Calculations on a neutral vacant germanium site (Va_Ge) in olivine Mn₂GeS₄ (Ge-rich growth conditions) with r2SCAN (remark: ends as Mn on Ge's site beside a vacancy of Mn) yield a ΔEf of 2.84 eV.
Calculations on a neutral vacant samarium site (Va_Sm) in SmMgPt (P-62m) (Sm-rich growth conditions) with r2SCAN (remark: ends as Mg on Sm's site beside a vacancy of Mg) yield a ΔEf of 2.33 eV.